Computed values

Task: estimate the PBE0-D3(BJ) result for the gas-phase reaction Ti(CF3)Cl3 → TiCl3 + CF3.
Answer: Ti-L bond length in the reactant (L = leaving ligand, bound through C) 2.132 Å, total Mayer-Wiberg bond order to the leaving ligand 0.74, relaxed force constant of the bond that breaks 190 N/m, QTAIM charge of the leaving ligand in the reactant -0.46 e and electronic bond dissociation energy without fragment relaxation 212 kJ mol⁻¹